Computed values

Crystal	Space group	Case	Theory	Result
CuMgSmAs2	P3m1, trigonal	temperature: 300	Boltzmann equation in r2SCAN	Tr(κ_L)/3 at 300 K from DFT (r2SCAN) and the Boltzmann transport equation 1.75 W m⁻¹ K⁻¹; lowest directional κ_L at 300 K (r2SCAN) 0.83 W m⁻¹ K⁻¹; κ_L,max/κ_L,min (r2SCAN, 300 K) 2.7; r2SCAN average phonon linewidth-to-frequency ratio at 300 K 5.5 %; fraction of the phonon thermal conductivity carried by interband tunneling at 300 K (r2SCAN BTE) 6 %
KAuO2	Pmmm	temperature: 300	Boltzmann equation in r2SCAN	Tr(κ_L)/3 at 300 K from DFT (r2SCAN) and the Boltzmann transport equation 11.60 W m⁻¹ K⁻¹
double perovskite Ba2ScTaO6	Fm-3m	temperature: 300, grain: 20	Boltzmann equation in r2SCAN	Tr(κ_L)/3 at 300 K from DFT (r2SCAN) and the Boltzmann transport equation 7.53 W m⁻¹ K⁻¹; worst-direction phonon thermal conductivity k_ph at 300 K (Boltzmann transport, r2SCAN) 7.53 W m⁻¹ K⁻¹; lattice thermal conductivity anisotropy ratio κ_max/κ_min at 300 K (BTE, r2SCAN) 1.00; mean phonon Γ/ω at 300 K (r2SCAN BTE) 1.8 %; fraction of the phonon thermal conductivity carried by interband tunneling at 300 K (r2SCAN BTE) 5 %; r2SCAN lattice thermal conductivity at 300 K for a grain size of 20 nm 3.7 W m⁻¹ K⁻¹
ZnRaAsF	P4/nmm, tetragonal	temperature: 300	Boltzmann equation in r2SCAN+rVV10	Tr(κ_L)/3 at 300 K from DFT (r2SCAN) and the Boltzmann transport equation 3.92 W m⁻¹ K⁻¹
Zn2VN3	Cmc21	temperature: 300, grain: 20	Boltzmann equation in r2SCAN	Tr(κ_L)/3 at 300 K from DFT (r2SCAN) and the Boltzmann transport equation 25.87 W m⁻¹ K⁻¹; worst-direction phonon thermal conductivity k_ph at 300 K (Boltzmann transport, r2SCAN) 24.58 W m⁻¹ K⁻¹; lattice thermal conductivity anisotropy ratio κ_max/κ_min at 300 K (BTE, r2SCAN) 1.10; mean phonon Γ/ω at 300 K (r2SCAN BTE) 1.3 %; fraction of the phonon thermal conductivity carried by interband tunneling at 300 K (r2SCAN BTE) 1 %; r2SCAN lattice thermal conductivity at 300 K for a grain size of 20 nm 4.2 W m⁻¹ K⁻¹
zinc titanium nitride	I-42d, tetragonal	temperature: 300	Boltzmann equation in r2SCAN	Tr(κ_L)/3 at 300 K from DFT (r2SCAN) and the Boltzmann transport equation 27.80 W m⁻¹ K⁻¹; lowest directional κ_L at 300 K (r2SCAN) 26.70 W m⁻¹ K⁻¹; lattice thermal conductivity anisotropy ratio κ_max/κ_min at 300 K (BTE, r2SCAN) 1.13; mean phonon Γ/ω at 300 K (r2SCAN BTE) 1.1 %; fraction of the phonon thermal conductivity carried by interband tunneling at 300 K (r2SCAN BTE) 1 %
LaTlSe4	P4/n, tetragonal	temperature: 300	Boltzmann equation in r2SCAN	Tr(κ_L)/3 at 300 K from DFT (r2SCAN) and the Boltzmann transport equation 0.75 W m⁻¹ K⁻¹
LaAuO3	Pnma	temperature: 300	Boltzmann equation in r2SCAN	Tr(κ_L)/3 at 300 K from DFT (r2SCAN) and the Boltzmann transport equation 4.40 W m⁻¹ K⁻¹
RhYO3	Pnma, orthorhombic	-	Boltzmann equation in r2SCAN	Tr(κ_L)/3 at 300 K from DFT (r2SCAN) and the Boltzmann transport equation 4.92 W m⁻¹ K⁻¹
zinc rhodium oxide spinel	-	temperature: 300, grain: 20	Boltzmann equation in r2SCAN	Tr(κ_L)/3 at 300 K from DFT (r2SCAN) and the Boltzmann transport equation 52.66 W m⁻¹ K⁻¹; worst-direction phonon thermal conductivity k_ph at 300 K (Boltzmann transport, r2SCAN) 52.66 W m⁻¹ K⁻¹; lattice thermal conductivity anisotropy ratio κ_max/κ_min at 300 K (BTE, r2SCAN) 1.00; mean phonon Γ/ω at 300 K (r2SCAN BTE) 0.3 %; fraction of the phonon thermal conductivity carried by interband tunneling at 300 K (r2SCAN BTE) 1 %; r2SCAN lattice thermal conductivity at 300 K for a grain size of 20 nm 9.3 W m⁻¹ K⁻¹
Ca3UO6	R-3	-	Boltzmann equation in r2SCAN	Tr(κ_L)/3 at 300 K from DFT (r2SCAN) and the Boltzmann transport equation 6.21 W m⁻¹ K⁻¹; lattice thermal conductivity anisotropy ratio κ_max/κ_min at 300 K (BTE, r2SCAN) 1.05; worst-direction phonon thermal conductivity k_ph at 300 K (Boltzmann transport, r2SCAN) 6.01 W m⁻¹ K⁻¹
NbO2I	Pnma, orthorhombic	-	Boltzmann equation in r2SCAN+D4	Tr(κ_L)/3 at 300 K from DFT (r2SCAN) and the Boltzmann transport equation 8.01 W m⁻¹ K⁻¹
MgTeO4	Cmmm, orthorhombic	temperature: 300	Boltzmann equation in r2SCAN	Tr(κ_L)/3 at 300 K from DFT (r2SCAN) and the Boltzmann transport equation 29.92 W m⁻¹ K⁻¹
Th2N2Se	P-3m1, trigonal	temperature: 300	Boltzmann equation in r2SCAN	Tr(κ_L)/3 at 300 K from DFT (r2SCAN) and the Boltzmann transport equation 15.37 W m⁻¹ K⁻¹; lowest directional κ_L at 300 K (r2SCAN) 7.96 W m⁻¹ K⁻¹; κ_L,max/κ_L,min (r2SCAN, 300 K) 2.4; r2SCAN average phonon linewidth-to-frequency ratio at 300 K 0.7 %; fraction of the phonon thermal conductivity carried by interband tunneling at 300 K (r2SCAN BTE) 0.0 %
KTaB2O6	R-3, rhombohedral	temperature: 300	Boltzmann equation in r2SCAN	Tr(κ_L)/3 at 300 K from DFT (r2SCAN) and the Boltzmann transport equation 3.20 W m⁻¹ K⁻¹
KTeS	I-42d	temperature: 300	Boltzmann equation in r2SCAN+rVV10	Tr(κ_L)/3 at 300 K from DFT (r2SCAN) and the Boltzmann transport equation 0.44 W m⁻¹ K⁻¹; worst-direction phonon thermal conductivity k_ph at 300 K (Boltzmann transport, r2SCAN) 0.40 W m⁻¹ K⁻¹; lattice thermal conductivity anisotropy ratio κ_max/κ_min at 300 K (BTE, r2SCAN) 1.16; mode-averaged phonon linewidth normalized by frequency at 300 K in r2SCAN with van der Waals corrections 5.2 %; relative coherence contribution to the lattice thermal conductivity at 300 K (dispersion-corrected r2SCAN) 40 %
lead aluminate	Ama2, orthorhombic	temperature: 300	Boltzmann equation in r2SCAN	Tr(κ_L)/3 at 300 K from DFT (r2SCAN) and the Boltzmann transport equation 2.36 W m⁻¹ K⁻¹
3R-copper scandium oxide	-	temperature: 300	Boltzmann equation in r2SCAN	Tr(κ_L)/3 at 300 K from DFT (r2SCAN) and the Boltzmann transport equation 22.90 W m⁻¹ K⁻¹
YCsS2	P6_3/mmc, hexagonal	temperature: 300	Boltzmann equation in r2SCAN	Tr(κ_L)/3 at 300 K from DFT (r2SCAN) and the Boltzmann transport equation 3.81 W m⁻¹ K⁻¹; fraction of the phonon thermal conductivity carried by interband tunneling at 300 K (r2SCAN BTE) 2 %
NaIrS2	R-3m	temperature: 300	Boltzmann equation in r2SCAN	Tr(κ_L)/3 at 300 K from DFT (r2SCAN) and the Boltzmann transport equation 11.65 W m⁻¹ K⁻¹; lowest directional κ_L at 300 K (r2SCAN) 2.16 W m⁻¹ K⁻¹; κ_L,max/κ_L,min (r2SCAN, 300 K) 7.6; r2SCAN average phonon linewidth-to-frequency ratio at 300 K 2.0 %; fraction of the phonon thermal conductivity carried by interband tunneling at 300 K (r2SCAN BTE) 1 %
Zn10Rb2P3I13	Cm, monoclinic	temperature: 300	Boltzmann equation in r2SCAN+rVV10	Tr(κ_L)/3 at 300 K from DFT (r2SCAN) and the Boltzmann transport equation 0.26 W m⁻¹ K⁻¹; worst-direction phonon thermal conductivity k_ph at 300 K (Boltzmann transport, r2SCAN) 0.23 W m⁻¹ K⁻¹; lattice thermal conductivity anisotropy ratio κ_max/κ_min at 300 K (BTE, r2SCAN) 1.22; mode-averaged phonon linewidth normalized by frequency at 300 K in r2SCAN with van der Waals corrections 7.1 %; relative coherence contribution to the lattice thermal conductivity at 300 K (dispersion-corrected r2SCAN) 57 %
half-Heusler lithium zinc arsenide	F-43m, cubic	temperature: 300, grain: 50	Boltzmann equation in r2SCAN	Tr(κ_L)/3 at 300 K from DFT (r2SCAN) and the Boltzmann transport equation 6.59 W m⁻¹ K⁻¹; worst-direction phonon thermal conductivity k_ph at 300 K (Boltzmann transport, r2SCAN) 6.59 W m⁻¹ K⁻¹; lattice thermal conductivity anisotropy ratio κ_max/κ_min at 300 K (BTE, r2SCAN) 1.00; mean phonon Γ/ω at 300 K (r2SCAN BTE) 1.4 %; fraction of the phonon thermal conductivity carried by interband tunneling at 300 K (r2SCAN BTE) 1 %; r2SCAN lattice thermal conductivity at 300 K for a grain size of 50 nm 3.7 W m⁻¹ K⁻¹
PtCo2CaO6	C2/m, monoclinic	temperature: 300	Boltzmann equation in r2SCAN	Tr(κ_L)/3 at 300 K from DFT (r2SCAN) and the Boltzmann transport equation 20.94 W m⁻¹ K⁻¹; fraction of the phonon thermal conductivity carried by interband tunneling at 300 K (r2SCAN BTE) 1 %
Pd2CsSe3	R-3m, rhombohedral	-	Boltzmann equation in r2SCAN+rVV10	Tr(κ_L)/3 at 300 K from DFT (r2SCAN) and the Boltzmann transport equation 1.64 W m⁻¹ K⁻¹; worst-direction phonon thermal conductivity k_ph at 300 K (Boltzmann transport, r2SCAN) 0.60 W m⁻¹ K⁻¹; mode-averaged phonon linewidth normalized by frequency at 300 K in r2SCAN with van der Waals corrections 1.2 %; lattice thermal conductivity anisotropy ratio κ_max/κ_min at 300 K (BTE, r2SCAN) 3.57